Computed values

C₃GeSi₃Sn (space group Cm), +0.5% equibiaxial strain in (010); r2SCAN; elastic strain energy 0.713 meV atom⁻¹; mean biaxial stress (tension positive) 1.728 GPa
TiSi3C4 (space group Pmm2), +1% biaxial strain in the (001) plane, other dimensions held; r2SCAN+D3(BJ)-ATM (remark: without LO-TO splitting); maximum zone-center phonon frequency (no LO-TO splitting) 836 cm⁻¹
N₄Nb₂RuTi (space group Pmm2); PBEsol; lowest zone-center optical phonon frequency (negative if imaginary) 128.3 cm⁻¹
ClN₃Si (space group P2₁/m); WC; electron effective mass m* 1.55 m0